DFT results

Within PBEsol, a neutral Rh vacancy in Rh6In3B2Sn2 (P-62m) (26-atom cell) is found to have a density of states within about 0.4 eV of the Fermi level of 0.368 states/eV per atom.